cubic Al (Fm-3m), Si_Al–F_Al pair (with F off-center), 108-atom host supercell | DFT-r2SCAN (remark: not checked against measurements; may include binding to the vacancy beside F; only an order of magnitude, with no vibrational entropy) | log10 of the equilibrium association constant K = [XY]/([X][Y]) in dilute solution at 100 °C (pair and free-solute concentrations per host atom) 2.4 | log10 of the equilibrium association constant K = [XY]/([X][Y]) in dilute solution at 400 °C (pair and free-solute concentrations per host atom) 1.8
cubic Cu (Fm-3m), interstitial-interstitial B–N complex, 108-atom host supercell | PBEsol on rescaled r2SCAN geometries (remark: not checked against measurements; the lone B has another site of nearly the same energy; only an order of magnitude, with no vibrational entropy) | log10 of the equilibrium association constant K = [XY]/([X][Y]) in dilute solution at 100 °C (pair and free-solute concentrations per host atom) 4.9 | log10 of the equilibrium association constant K = [XY]/([X][Y]) in dilute solution at 400 °C (pair and free-solute concentrations per host atom) 3.3